Computed values

formula & symmetry & system & functional & remark & result \\
\hline
amorphous Ta2O5 & - & one He atom, at one cell's lowest site, centred 2.62 Å from the nearest atom of the undisturbed glass, closest contact He to O 2.65 Å & r2SCAN+rVV10 & not checked against measurements; a learned potential made the glass & solution energy (from the free gas, negative if bound) -0.02 eV; zero-point correction to the solution energy 0.03 eV \\
amorphous AlN with one added Ru atom & - & total charge +2, EF halfway between the band edges, sample mean over cells with the metal at each cell's lowest-energy site & PBEsol on r2SCAN geometries & not checked against measurements; a learned potential made the glass & solution energy (against bulk Ru) 3.75 eV; solution energy (against a free Ru atom) -4.01 eV \\
extra Zn atom in porous organosilicate glass (SiCOH) with two methyl groups to three Si & - & defect charge 0, energetically preferred site of each cell, arithmetic mean over cells & HSE06 on r2SCAN geometries & not checked against measurements; the glass is a bond-switching model & solution energy (against a free Zn atom) -0.01 eV \\
hexagonal WC & P-6m2, No. 187 & hydrogen trapped by the tungsten vacancy, H adjacent to 1 C, relative to the defect-free crystal and gas-phase H2, pure W as reservoir for the removed W & r2SCAN+rVV10 on rescaled r2SCAN geometries & not checked against measurements & solution energy (without zero-point energy) 6.30 eV; solution energy (with zero-point energy from r2SCAN) 6.42 eV \\
amorphous Zn2SiO4 with one added Al atom & - & total charge +1, EF halfway between the band edges, sample mean over cells with the metal at each cell's lowest-energy site & DFT (r2SCAN) & not checked against measurements; a learned potential made the glass; charge or spin leaves the guest in some cells & solution energy (against bulk Al) -3.87 eV; solution energy (against a free Al atom) -7.45 eV \\
sp²-bonded a-BN & - & one Cl2 molecule, most favorable site in one cell, center to nearest glass atom 2.63 Å before insertion, shortest contact after insertion 2.25 Å for Cl–N & r2SCAN+rVV10 & not checked against measurements; the glass is a bond-switching model; for the intact gas, which may also react with the glass & solution energy (from the free gas, negative if bound) 0.01 eV; zero-point correction to the solution energy 0.04 eV \\
tetragonal TiAl3 & I4/mmm, No. 139 & nickel-for-titanium substitution & DFT (r2SCAN) & not checked against measurements & solution energy (against bulk Ni and bulk Ti) 1.41 eV \\
hexagonal Ti2AlC & P63/mmc, No. 194 & ruthenium-for-titanium substitution & PBEsol on r2SCAN geometries & not checked against measurements & solution energy (against bulk Ru and bulk Ti) 1.10 eV \\